Simulation summary

r2SCAN+rVV10 gives GaMe3 adsorbed on fluorinated α-Al2O3(0001), with 5.1 terminal F and 5.1 bridging F per nm² (coverage 0.73 per nm², intact) (remark: not checked against measurements; partly dissociated, with a bond stretched by over 18%; at best metastable, as a reacted form is lower in r2SCAN+rVV10; a bond of the surface opens) an adsorption energy, defined as E(adsorbate/surface) − E(surface) − E(free adsorbate) of -1.05 eV.
rev-vdW-DF2//r2SCAN+rVV10 gives SiF<sub>4</sub> on fluorinated r-SnO<sub>2</sub>(110) with terminal and bridging F densities of 4.7 and 4.7 nm⁻² (non-dissociative adsorption, θ = 0.78 nm⁻²) (remark: not checked against measurements; depends on the slab's thickness) an adsorption energy, defined as E(adsorbate/surface) − E(surface) − E(free adsorbate) of -0.24 eV.
r2SCAN+rVV10 gives Hf(NEtMe)4 adsorbed on Si(100)-(2×1), with one F on each dimer atom (non-dissociative adsorption, θ = 0.42 nm⁻²) (remark: not checked against measurements; partly dissociated, with a bond stretched by over 18%; at best metastable, as a reacted form is lower in r2SCAN+rVV10) an adsorption energy, defined as E(adsorbate/surface) − E(surface) − E(free adsorbate) of -1.23 eV.
vdW-DF2 gives dicobalt hexacarbonyl tert-butylacetylene adsorbed on clean Ti(0001) (non-dissociative adsorption, θ = 0.84 nm⁻²) (remark: the same calculation in r2SCAN+rVV10 missed its lab check; partly dissociated, with a bond stretched by over 18%; at best metastable, as a reacted form is lower in r2SCAN+rVV10) an adsorption energy, defined as E(adsorbate/surface) − E(surface) − E(free adsorbate) of -10.31 eV.
r2SCAN+rVV10//rev-vdW-DF2 predicts that SiH4 adsorbed on Si-terminated PtSi(011) (axes b < a < c) precovered with 3.8 CH3 per nm² (cell cross-section 1.58 nm^2) (remark: the same calculation in rev-vdW-DF2 missed its lab check on clean surfaces) has an energy of adsorption (negative = exothermic) of -0.27 eV and a change in adsorbate binding energy from the clean surface (positive = weakened, negative = strengthened) of -0.03 eV.
rev-vdW-DF2 predicts that Al(MeC(NMe)2)(CH<sub>3</sub>)<sub>2</sub> adsorbed on Al-terminated NiAl(100) (Me-amd: N,N'-dimethylacetamidinate) (remark: this method missed its lab check; some starts fell apart, so it may be short-lived) has an energy of adsorption (negative = exothermic) of -3.07 eV and a ΔE<sub>form</sub> (ref. Al(s), CH<sub>4</sub>(g), NH<sub>3</sub>(g), H<sub>2</sub>(g)) of 1.52 eV.
rev-vdW-DF2 gives SiH<sub>2</sub>I<sub>2</sub> on MnP-type RhSi(011) (axes b < a < c), Si termination, precovered with 8.2 I per nm² (cell cross-section 1.58 nm^2) (remark: this method missed its lab check on clean surfaces) an energy of adsorption (negative = exothermic) of -0.53 eV.
rev-vdW-DF2 predicts that Cl adatom on Si-precovered (15.7 per nm²), Si-terminated TaSi<sub>2</sub>(10-12) (cell cross-section 1.53 nm^2) (remark: this method missed its lab check on clean surfaces; the surface itself rearranges; the layer rearranges into a lower form than its reference; an adsorbed state may be short-lived; the layer has a lower arrangement that the search missed; the layer is metastable) has an energy of adsorption (negative = exothermic) of -3.75 eV.
r2SCAN+rVV10//rev-vdW-DF2 predicts that CO on ZrSi<sub>2</sub>(021) (axes c < a < b), Si termination (remark: the same calculation in rev-vdW-DF2 missed its lab check) has an energy of adsorption (negative = exothermic) of -1.13 eV and a formation energy relative to CH<sub>4</sub>(g), H<sub>2</sub>O(g) and H<sub>2</sub>(g) of 1.94 eV.
rev-vdW-DF2 predicts that Ru(Me-amd)2(CO)2 adsorbed on Ru(0001) precovered with 5.0 CH3 per nm² (1.59 nm² cell, Me-amd: N,N'-dimethylacetamidinate) (remark: this method missed its lab check on clean surfaces) has an energy of adsorption (negative = exothermic) of -2.15 eV.
r2SCAN+rVV10//rev-vdW-DF2 predicts that SiH3N(C(CH3)(NCH(CH3)2))(CH(CH3)2) adsorbed on Ni/Si-terminated NiSi(010) (axes b < a < c) (remark: the same calculation in rev-vdW-DF2 missed its lab check; a lower, chelated state may have been missed) has an energy of adsorption (negative = exothermic) of -2.70 eV and a formation energy (gas-phase reference states: CH<sub>4</sub>, NH<sub>3</sub>, SiH<sub>4</sub>, H<sub>2</sub>) of 4.69 eV.
ωB97M-V//r2SCAN+rVV10 gives SiMe2(NMe2)2 adsorbed on hydroxylated β-Ga2O3(010), with 5.8 terminal OH and 5.8 bridging OH per nm² (non-dissociative adsorption, θ = 0.73 nm⁻²) (remark: not checked against measurements) an adsorption energy, defined as E(adsorbate/surface) − E(surface) − E(free adsorbate) of -0.99 eV.
optB88-vdW//rev-vdW-DF2 gives CH<sub>3</sub>CH(CH<sub>3</sub>)OH on I-precovered Mo(110) (5.3 I/nm²) (cell cross-section 1.12 nm^2) (remark: the same calculation in rev-vdW-DF2 missed its lab check on clean surfaces) an energy of adsorption (negative = exothermic) of -0.81 eV and a change in adsorbate binding energy from the clean surface (positive = weakened, negative = strengthened) of 0.27 eV.
optB88-vdW//rev-vdW-DF2 predicts that AlH2(dmap) adsorbed on Al-terminated Ni2Al3(10-11) (dmap: 1-dimethylamino-2-propoxide) (remark: the same calculation in rev-vdW-DF2 missed its lab check) has an energy of adsorption (negative = exothermic) of -2.54 eV and a formation energy referenced to solid Al and gas-phase CH<sub>4</sub>, H<sub>2</sub>O, NH<sub>3</sub> and H<sub>2</sub> of 0.91 eV.
r2SCAN+rVV10 predicts that Cr(CO)<sub>6</sub>(ads) on bare monoclinic-phase HfO<sub>2</sub>(-111) (non-dissociative adsorption, θ = 0.76 nm⁻²) (remark: not checked against measurements) has an adsorption energy, defined as E(adsorbate/surface) − E(surface) − E(free adsorbate) of -1.58 eV.
RPBE-D3//r2SCAN+rVV10 predicts that aniline adsorbed on fluorinated wurtzite ZnO(0001), with 5.6 bridging F per nm² (non-dissociative adsorption, θ = 0.92 nm⁻²) (remark: not checked against measurements; the slab has an unscreened polarization field; a bond of the surface opens) has an adsorption energy, defined as E(adsorbate/surface) − E(surface) − E(free adsorbate) of -2.02 eV.
HSE06-D3//r2SCAN+rVV10 gives HCOOH on Ge(100)-(2×1) with each dimer atom capped by a single Cl (non-dissociative adsorption, θ = 0.78 nm⁻²) (remark: not checked against measurements) an adsorption energy, defined as E(adsorbate/surface) − E(surface) − E(free adsorbate) of -0.45 eV.
RPBE//rev-vdW-DF2 gives CoI<sub>2</sub> adsorbed on the Co/Si termination of CoSi<sub>2</sub>(110) (remark: the same calculation in rev-vdW-DF2 missed its lab check) an energy of adsorption (negative = exothermic) of -2.58 eV and an E<sub>f</sub> [reference phases: Co(s), HI(g), H<sub>2</sub>(g)] of -2.09 eV.
r2SCAN+rVV10 gives CoCp(CO)2 adsorbed on fluorinated monoclinic ZrO2(-111), with 18.0 F per nm² (non-dissociative adsorption, θ = 0.75 nm⁻²) (remark: not checked against measurements; the surface is metastable, as it has a lower form; a bond of the surface opens) an adsorption energy, defined as E(adsorbate/surface) − E(surface) − E(free adsorbate) of -0.90 eV.
RPBE//rev-vdW-DF2 gives HI adsorbed on Al-terminated RuAl(100) precovered with 5.6 I per nm² (cell cross-section 1.07 nm^2) (remark: the same calculation in rev-vdW-DF2 missed its lab check on clean surfaces; an adsorbed state may be short-lived) an energy of adsorption (negative = exothermic) of 0.25 eV.
r2SCAN+rVV10//rev-vdW-DF2 predicts that MeCpH* on Ir(100) (MeCpH: 1-methylcyclopentadiene) (remark: the same calculation in rev-vdW-DF2 missed its lab check) has an energy of adsorption (negative = exothermic) of -3.50 eV and an E<sub>form</sub> using CH<sub>4</sub> gas and H<sub>2</sub> gas as references of 3.81 eV.
optB88-vdW//rev-vdW-DF2 gives adsorbed CH<sub>3</sub> on the Si-terminated (111) surface of C54-phase TiSi<sub>2</sub> at a N(CH<sub>3</sub>)<sub>2</sub> precoverage of 3.7 nm⁻² (cell cross-section 1.36 nm^2) (remark: the same calculation in rev-vdW-DF2 missed its lab check on clean surfaces) an energy of adsorption (negative = exothermic) of -1.97 eV and a change in adsorbate binding energy from the clean surface (positive = weakened, negative = strengthened) of 0.14 eV.
r2SCAN+rVV10//rev-vdW-DF2 gives PF<sub>3</sub> on P-precovered Rh(111) (6.0 P/nm²) (cell cross-section 1.01 nm^2) (remark: the same calculation in rev-vdW-DF2 missed its lab check on clean surfaces; the slab's lower magnetic state isn't used) an energy of adsorption (negative = exothermic) of -2.06 eV and a change in adsorbate binding energy from the clean surface (positive = weakened, negative = strengthened) of 0.22 eV.
optB88-vdW//rev-vdW-DF2 predicts that CH<sub>2</sub>CCHNCH<sub>2</sub> on the (101) face of Al/Cu-terminated θ-CuAl<sub>2</sub> (remark: the same calculation in rev-vdW-DF2 missed its lab check) has an energy of adsorption (negative = exothermic) of -2.75 eV and a formation energy relative to CH<sub>4</sub>(g), NH<sub>3</sub>(g) and H<sub>2</sub>(g) of 4.68 eV.